Computed values

| crystal | space group | method | result |
|---|---|---|---|
| cubic VBa2H6 | Fm-3m, #225 | r²SCAN | mass per unit volume 4.14 g/cm^3; energy above the lowest-energy combination of other phases -69 meV atom⁻¹; E_coh per atom 3.12 eV per atom |
| Rb2Ca2O3(O2)5 | Pm | GGA-PBE | highest magnetic moment on any atom 0.31 μ_B; volume magnetization μ_0M 0.00 T; absolute value of the spin polarization at E_F 42 %; lowest energy among non-FM spin configurations, referenced to FM -4 meV per magnetic atom |